Computed values

Within DD-PBE0 on HSE06 geometries, Mo at the Al position in α-aluminum oxide (R-3c, rhombohedral) (charge +1, spin 1, about C1 symmetry, nucleus: Mo with 6 O at 1.94 to 2.05 Å, part of the defect and with the most spin) (remark: not checked against measurements) is found to have a quadrupole coupling eQVzz/h of ⁹⁵Mo of -9.09 MHz.